Simulation summary

When TlRbS3 (P2_1, monoclinic) is calculated with r2SCAN+rVV10 shifted to the HSE06 gap, the theoretical excess of the optical onset over the energy gap is 0.12 eV, the photon energy at which the direct absorption coefficient reaches 10 μm⁻¹ is 2.35 eV, the absorption coefficient at 589 nm from direct transitions is 4.9 per μm and the ideal PCE at 0.5 μm absorber thickness (direct transitions only) is 22.2 %.
When Y3Ni2Si4 (C2/m) is calculated with r²SCAN (remark: metallic, and in good metals electrons carry most of the heat), the Pugh ratio (K/G) is 1.72, the compressional wave velocity is 6.29 km/s, the transverse acoustic velocity is 3.60 km/s, the mean sound velocity vm is 4.00 km/s, the Debye temperature θD is 451 K and the κL,min is 1.1 W/(m K).
We ran r²SCAN on BiPd14Ca (P4/mmm, tetragonal) and found that its NN Pd–Pd separation is 2.77 Å, its minimum calcium–palladium bond distance d_min is 2.82 Å and its minimum palladium–bismuth bond distance d_min is 2.82 Å.
We ran r²SCAN on W4InSe8 (F-43m, cubic) and found that its average QTAIM charge of In is 1.11 e, its average QTAIM charge of W is 1.12 e and its average QTAIM charge of Se is -0.70 e.